Simulation summary

Ag4MnPd3 in Immm by MACE-MPA-0 (machine-learned potential) => polycrystalline shear modulus in the Voigt-Reuss-Hill approximation 37.04 GPa, Young's modulus (Voigt–Reuss–Hill average) 99.72 GPa, Poisson's ratio (Voigt–Reuss–Hill average) 0.346, longitudinal sound velocity v_l (polycrystalline) 3.949 km s⁻¹, polycrystalline transverse sound velocity 1.916 km s⁻¹, Debye temperature Θ_D from the average sound velocity 251.4 K
ZnPo in P63mc by DFT (LDA) => polycrystalline shear modulus in the Voigt-Reuss-Hill approximation 14.92 GPa, Young's modulus (Voigt–Reuss–Hill average) 40.40 GPa, energy relative to zinc blende 10.26 meV/atom, Poisson's ratio (Voigt–Reuss–Hill average) 0.354, longitudinal sound velocity v_l (polycrystalline) 2.989 km s⁻¹, polycrystalline transverse sound velocity 1.420 km s⁻¹
Ba2AlSnP in P21/m by DFT (r2SCAN) => polycrystalline shear modulus in the Voigt-Reuss-Hill approximation 18.27 GPa, Young's modulus (Voigt–Reuss–Hill average) 45.92 GPa, Poisson's ratio (Voigt–Reuss–Hill average) 0.257, longitudinal sound velocity v_l (polycrystalline) 3.630 km s⁻¹, polycrystalline transverse sound velocity 2.078 km s⁻¹
C12H4F4Br2O2 in P-1 by PET-MAD-S 1.6+D3(BJ) (machine-learned potential) => polycrystalline shear modulus in the Voigt-Reuss-Hill approximation 4.44 GPa, Young's modulus (Voigt–Reuss–Hill average) 11.69 GPa, Poisson's ratio (Voigt–Reuss–Hill average) 0.316
Re5V3 in P4/mmm by PET-OMat-S (machine-learned potential) => polycrystalline shear modulus in the Voigt-Reuss-Hill approximation 136.0 GPa, Young's modulus (Voigt–Reuss–Hill average) 351.9 GPa, elastic stiffness constant C11 464.1 GPa, elastic stiffness constant C12 188.2 GPa, elastic stiffness constant C13 199.6 GPa, elastic stiffness constant C33 460.5 GPa
PdNi2 in C2/m by PET-OMat-S (machine-learned potential) => polycrystalline shear modulus in the Voigt-Reuss-Hill approximation 65.88 GPa, Young's modulus (Voigt–Reuss–Hill average) 176.7 GPa, Poisson's ratio (Voigt–Reuss–Hill average) 0.341, longitudinal sound velocity v_l (polycrystalline) 5.232 km s⁻¹, polycrystalline transverse sound velocity 2.569 km s⁻¹, Debye temperature Θ_D from the average sound velocity 371.0 K
Al2AsP in R3m by GFN1-xTB (tight binding) => polycrystalline shear modulus in the Voigt-Reuss-Hill approximation 33.52 GPa, Young's modulus (Voigt–Reuss–Hill average) 86.51 GPa, elastic stiffness constant C11 122.0 GPa, elastic stiffness constant C12 47.38 GPa, elastic stiffness constant C13 38.23 GPa, elastic stiffness constant C33 127.6 GPa
CuMn2S4Sn in I-42m by MACE-MPA-0 (machine-learned potential) => polycrystalline shear modulus in the Voigt-Reuss-Hill approximation 10.19 GPa, Young's modulus (Voigt–Reuss–Hill average) 28.55 GPa, Poisson's ratio (Voigt–Reuss–Hill average) 0.401, longitudinal sound velocity v_l (polycrystalline) 3.961 km s⁻¹, polycrystalline transverse sound velocity 1.609 km s⁻¹, Debye temperature Θ_D from the average sound velocity 193.1 K
MgScAlHfO6 in R3, on the lattice of MgAlGaHfO6 by DFT (r2SCAN) => polycrystalline shear modulus in the Voigt-Reuss-Hill approximation 107.3 GPa, Young's modulus (Voigt–Reuss–Hill average) 280.8 GPa, elastic stiffness constant C11 425.8 GPa, elastic stiffness constant C12 203.0 GPa, elastic stiffness constant C13 162.8 GPa
GaIn4Sb5 in I-4 by DFT (LDA) => polycrystalline shear modulus in the Voigt-Reuss-Hill approximation 24.37 GPa, Young's modulus (Voigt–Reuss–Hill average) 62.56 GPa, elastic stiffness constant C11 75.55 GPa, elastic stiffness constant C12 31.62 GPa, elastic stiffness constant C13 37.11 GPa, elastic stiffness constant C33 70.43 GPa
AuMn2RuSb2 in P-4m2 by MACE-MPA-0 (machine-learned potential) => polycrystalline shear modulus in the Voigt-Reuss-Hill approximation 24.14 GPa, Young's modulus (Voigt–Reuss–Hill average) 66.24 GPa, elastic stiffness constant C11 123.2 GPa, elastic stiffness constant C12 66.17 GPa, elastic stiffness constant C13 73.36 GPa, elastic stiffness constant C33 105.0 GPa
SrY4Te5 in R-3m by PET-OMat-S (machine-learned potential) => polycrystalline shear modulus in the Voigt-Reuss-Hill approximation 19.86 GPa, Young's modulus (Voigt–Reuss–Hill average) 52.84 GPa, elastic stiffness constant C11 78.58 GPa, elastic stiffness constant C12 32.45 GPa, elastic stiffness constant C13 45.03 GPa, elastic stiffness constant C33 65.55 GPa
SbScTe in P4/nmm by PET-OMAD-S (machine-learned potential) => polycrystalline shear modulus in the Voigt-Reuss-Hill approximation 31.54 GPa, Young's modulus (Voigt–Reuss–Hill average) 81.55 GPa, elastic stiffness constant C11 102.5 GPa, elastic stiffness constant C12 64.43 GPa, elastic stiffness constant C13 41.77 GPa, elastic stiffness constant C33 94.23 GPa
MnFeCo2Si2 in Pmc21 by MACE-MPA-0 (machine-learned potential) => polycrystalline shear modulus in the Voigt-Reuss-Hill approximation 69.19 GPa, Young's modulus (Voigt–Reuss–Hill average) 178.4 GPa, Poisson's ratio (Voigt–Reuss–Hill average) 0.289, longitudinal sound velocity v_l (polycrystalline) 5.862 km s⁻¹, polycrystalline transverse sound velocity 3.193 km s⁻¹, Debye temperature Θ_D from the average sound velocity 468.2 K
BCoRh2Sc in P4/mmm by PET-OMat-S (machine-learned potential) => polycrystalline shear modulus in the Voigt-Reuss-Hill approximation 97.58 GPa, Young's modulus (Voigt–Reuss–Hill average) 248.2 GPa, elastic stiffness constant C11 382.1 GPa, elastic stiffness constant C12 95.14 GPa, elastic stiffness constant C13 89.47 GPa, elastic stiffness constant C33 322.8 GPa
ruthenium metal (Ru) in Fm-3m by GFN1-xTB (tight binding) => polycrystalline shear modulus in the Voigt-Reuss-Hill approximation 152.3 GPa, Young's modulus (Voigt–Reuss–Hill average) 370.0 GPa, elastic stiffness constant C11 349.0 GPa, elastic stiffness constant C12 149.4 GPa, elastic stiffness constant C44 202.3 GPa, Poisson's ratio (Voigt–Reuss–Hill average) 0.214; vs lab value: Ru (P63/mmc): shear modulus 172.6 GPa; Ru (cph, P63/mmc): Young's modulus 417 GPa; Ru (hcp, P63/mmc): Poisson's ratio 0.25